Computed values

- AuPt₂Ti (111) surface in P4/nmm, #129: r2SCAN γ_surf 1.87 J m-2
- inverse perovskite InLa₃N (211) surface: PBE γ_surf 0.93 J m-2
- Rh₇Ac₃Li₂ (0001) surface in P6₃/mmc, #194: r2SCAN γ_surf 1.08 J m-2
- half-Heusler RuVSb (100) surface: r²SCAN+rVV10 γ_surf 2.20 J m-2